First-principles data

We ran HSE06 ΔSCF on r2SCAN geometries on an O atom (neighbours Ga at 1.90 Å (which has 5 O), In at 2.12 Å (5 O), In at 2.13 Å (6 O); 2.76 Å from the defect) at an O vacancy holding one H (charge +1; as H on metal; the missing O was bonded to 1 In and 2 Ga; nearest metals Ga at 1.8 Å, In at 2.2 Å, Ga at 2.3 Å, Ga at 3.4 Å and Ga at 3.7 Å) in amorphous In-Ga mixed oxide with a molar In-to-Ga ratio of 1:5 (remark: not checked against measurements; a learned potential made the glass; without the cell's charged background, about 0.2 eV higher per unit of positive charge) and found that its O 1s core-level binding energy shift relative to the O average in the defect-free film is -0.50 eV. We ran r2SCAN on an O atom (bonded to 1 Ga and 2 Zn; 3.62 Å from the defect) at an O vacancy holding two H (charge +2; as one H on metal and a hydroxyl; the missing O was bonded to 2 Ga and 1 Zn; nearest metals Ga at 1.4 Å, Zn at 1.9 Å, Ga at 2.3 Å, Zn at 3.6 Å and Zn at 3.6 Å) in amorphous Ga-Zn mixed oxide with a molar Ga-to-Zn ratio of 1:5 (remark: such values missed their lab check; a learned potential made the glass; includes a lasting rearrangement of the glass) and found that its electric quadrupole coupling constant C_Q of the O-17 nucleus is 4.49 MHz and its electric field gradient asymmetry parameter is 0.41. We ran r2SCAN+rVV10 on the reaction O-H* + AlMe3 → O-AlMe2* + CH4 (first ligand exchange) on amorphous Ta2O5 with 4.7 OH/nm² (1.27 nm² surface cell) (remark: one patch of a glass that a learned potential made) and found that its length of the newly formed Al-O bond in the product is 1.85 angstrom. We ran HSE06 on an interstitial O atom near the interface of Al2O3 with GaN(0001) (3.1 Å into the amorphous Al2O3 from interface 1, the Ga face, (0001), of GaN against Al2O3, bonded to 2 Al + 1 O at charge 0, bonded to 3 Al at charge -2) (remark: one site in one model; this method missed its lab check) and found that its E(0/-2) − EV, with EV of GaN is 1.04 eV, its E_CBM(GaN) − ε(0/-2) is 2.17 eV, its (0/-2) charge transition level above the VBM of amorphous Al2O3 is 1.79 eV and its thermodynamic transition level (0/-2), energy below the conduction band minimum of amorphous Al2O3 is 3.65 eV. We ran HSE06 on wurtzite GaN with 33.3% Mg and 16.7% Nb on the cation sublattice (cell and ions relaxed to zero stress, one Ga24Mg16Nb8N48 SQS cell, single ferroelectric domain) (remark: not checked against measurements) and found that its piezoelectric constant e33 is 1.60 C/m2, its piezoelectric constant e31 is -0.37 C/m2, its piezoelectric constant e15 is -0.17 C/m2 and its e31,f is -1.12 C/m2. We ran transition-state theory with Eckart tunneling on PBE0-D3(BJ)//ωB97X-D3(BJ) on the gas-phase abstraction Ru(EtCp)2 + H → Ru(cyclo[C(CHCH3)CHCHCHCH])(EtCp) + H2 (remark: not checked against measurements) and found that its log10 k at 100 °C (high-pressure limit, k in cm³ molecule⁻¹ s⁻¹) is -12.1, its log10 k at 200 °C (high-pressure limit, k in cm³ molecule⁻¹ s⁻¹) is -11.8, its log10 k at 300 °C (high-pressure limit, k in cm³ molecule⁻¹ s⁻¹) is -11.6 and its log10 k at 400 °C (high-pressure limit, k in cm³ molecule⁻¹ s⁻¹) is -11.4. We ran optB88-vdW//rev-vdW-DF2 on a layer of CH3 adsorbed on the molybdenum/silicon-terminated (110) face of tetragonal-phase MoSi2 (surface cell area 1.25 nm²) (remark: not checked against measurements; lies above a mixture of thinner and denser layers in rev-vdW-DF2) and found that its average chemisorption or physisorption energy per adsorbate at 3.2 per nm², negative if bound is -1.99 eV. We ran r2SCAN on the bound B–vacancy pair, with the vacancy on the W site, in tungsten silicide WSi2 in I4/mmm (B coordinated by 4 Si and 3 W) and found that its B LVM energy (lowest of 3 modes, fixed host) is 63 meV, its second-lowest of the three local vibrational mode energies of B (host atoms fixed) is 85 meV and its ħω_max of the three B modes (fixed host) is 91 meV. When the gas-phase reaction Ga(SiH3)Cl2 → GaCl2 + SiH3 is calculated with a collision-limit estimate on r2SCAN-D4//PBE0-D3(BJ) (remark: not checked against measurements), the log10 of the upper limit to the high-pressure-limit rate constant (s⁻¹) at 200 °C is -12.2, the log10 of the upper limit to the high-pressure-limit rate constant (s⁻¹) at 300 °C is -7.0 and the log10 of the upper limit to the high-pressure-limit rate constant (s⁻¹) at 400 °C is -3.4. When perovskite SrTiO3 with 1 Mg for Sr in 8 formula units (stress-free, space group Amm2, pseudocubic axes a ≤ b ≤ c) is calculated with r2SCAN+rVV10 (remark: not checked against measurements; omits the quantum motion that keeps real SrTiO3 non-polar; includes local shifts around the defects), the average polar displacement of Ti along a is 0.000 angstrom, the polar displacement parallel to b averaged over titanium sites is 0.114 angstrom and the average polar displacement of Ti along c is 0.114 angstrom. We ran r2SCAN on the Ru_i defect in m-HfO2 (total magnetization (μB): 2 for q = +2, 1 for q = +1) (remark: the spin is unsure; the host also self-traps holes; such energies were too low in their lab check) and found that its vertical emission energy for radiative hole capture at charge state +1 is 1.17 eV and its vertical photoionization energy for hole emission from charge state +2 is 2.80 eV. When the aqueous reaction HOOCCOOH + In(OH)2(OIn(OH)2(H2O))(H2O) → In(OH)2(OC(O)(C(O)(OH)))(H2O) + In(OH)3(H2O) (1 mol dm⁻³ in pure water, undissociated forms, no explicit solvent) is calculated with DLPNO-CCSD(T)/CBS//B3LYP-D4 plus ωB97M-V/SMD solvation (remark: checked against only a few measurements), the G(products) − G(reactants) at 25 °C is -10.6 kJ/mol. When MeNH2 adsorbed on bare Cu(111) (associative (non-dissociative) adsorption at 1.14 nm⁻²) is calculated with r2SCAN+rVV10, the substrate deformation energy E_def,sub is 0.08 eV, the adsorbate preparation energy is 0.01 eV, the interaction term of the adsorption energy, with adsorbate and surface in their deformed geometries is -1.08 eV and the change in nonlocal dispersion energy on adsorption is -0.24 eV. We ran r2SCAN+rVV10 on TiCl4(ads) on a-Al2O3, OH site density 7.2 /nm² (associative (non-dissociative) adsorption at 0.90 nm⁻²) (remark: not checked against measurements; one small patch, and a learned potential made the glass; the surface is metastable, as it has a lower form) and found that its ΔE_ads (negative means binding) is -1.60 eV. We ran PBEsol on t-ZrO2:Sr (P42/nmc) with 9.38% Sr on the cation sublattice and 4.69% charge-compensating V_O on the O sublattice (fully relaxed, single Zr29Sr3O61 SQS) (remark: not checked against measurements; the tetragonal cell is distorted, and is tetragonal only on average; nearer to cubic than to tetragonal) and found that its shortest cell edge in the pseudocubic setting is 5.127 angstrom, its pseudocubic lattice parameter bpc, with apc ≤ bpc ≤ cpc is 5.143 angstrom and its longest pseudocubic lattice parameter is 5.152 angstrom. When the fourth transition state in the aqueous cleavage of the Si-O bond of SiF3-OB(OH)2 (a cluster model of borosilicate glass) by water (3 further explicit waters, in pure water, associative path; at this point: Si-O breaks) is calculated with B3LYP-D4/C-PCM, the interatomic distance r(Si-O) for the bond to the departing group is 2.162 angstrom and the magnitude of the imaginary wavenumber is 106 cm⁻¹. When the aqueous cleavage of the Si-Si bond of Si(SiH3)2(OH)-SiH3 (a cluster model of silicon) by HF2⁻ (no further explicit waters, etchant at 1 mol/L, associative path) is calculated with LC-ωPBE-D3(BJ)/SMD//B3LYP-D4 (remark: this method missed its lab check; the change with temperature is unreliable; with so few waters the separated reactants lie too high, so the etchant seems too reactive), the log10(k_Eyring/s⁻¹) per bond at 80 °C with 1 mol/L etchant is -0.9. When B_i migration in titanium aluminum carbide Ti2AlC in P63/mmc is calculated with r2SCAN+rVV10 on rescaled r2SCAN geometries (remark: not checked against measurements), the classical (001) in-plane migration barrier (no ZPE) is 1.12 eV and the diffusion barrier in the (001) plane with r2SCAN zero-point correction is 1.11 eV. We ran RPBE on rescaled rev-vdW-DF2 geometries on W in place of one Si atom 5.6 Å below the Si-terminated ZrSi2(021) surface (axes c < a < b, W relaxes off the site) (remark: the same calculation in rev-vdW-DF2 missed its lab check on pure metals) and found that its W-for-Si substitution energy vs. solid tungsten and silicon is 2.42 eV. When orthorhombic Pca2₁ Hf0.5Zr0.5O2 ((011) film with εxx = εyy = -2% in the film plane, one quasirandom Hf16Zr16O64 supercell, monodomain, index 1 for the long axis, index 3 for the polarization direction relative to fluorite) is calculated with r2SCAN+rVV10 (remark: not checked against measurements), the C44 is 93 GPa, the C55 is 104 GPa and the C66 is 146 GPa. When the initial uptake of tricarbonyl(trimethylenemethane)ruthenium after the inhibitor acetylacetone (enol) (100 Pa; a layer with a one-molecule gap in each cell wherever it stays) on bare Ru(0001) compared with β-Si3N4(0001) terminated by 6.0 OH and 6.0 NH groups per nm² (under 10 Pa of precursor) is calculated with transition-state theory on r2SCAN+rVV10 (no better than guessing on published processes) (remark: this method missed its lab check on sticking probabilities; first steps on ideal surfaces, not a film's selectivity; the slab has a lower form; this approach missed its lab check on selectivity; uptake on Ru(0001) is rough; uptake on hydroxylated Si3N4 may be too low), the log₁₀ of the uptake selectivity ratio, Ru(0001) over hydroxylated Si3N4, at 150 °C is 14.7 and the log₁₀ of the uptake selectivity ratio, Ru(0001) over hydroxylated Si3N4, at 250 °C is 13.7. When the [1-10] asymmetric tilt boundary Σ9(11 11 -1)/(-1-11) of fcc Rh is calculated with r2SCAN + Landauer transport (remark: this method missed its lab check; may not be converged), the resistance-area product is 0.400 fΩ m², the ⟨R⟩ for electrons impinging from the (11 11 -1) grain is 48.7 %, the ⟨R⟩ for electrons impinging from the (-1-11) grain is 46.3 % and the area-normalised Landauer conductance, G/A is 1.187 ×10¹⁵ S/m². We ran rev-vdW-DF2 on Mo(NtBu)2(NMe2)2 adsorbed on bare β-Mo2N(001) (coverage 0.69 per nm², intact) (remark: the surface is metastable, as it has a lower form) and found that its shortest N(adsorbate)-Mo(surface) bond length is 2.03 angstrom. We ran r2SCAN on the Mo_Al defect in intermetallic Al5Mo in R-3c (aluminum site at Wyckoff position 12c) and found that its relaxation volume in a 192-site supercell is 0.8 Å3, its d_min(defect–Al) is 2.63 angstrom and its Mo defect-atom offset from the site center, Δr is 0.08 angstrom.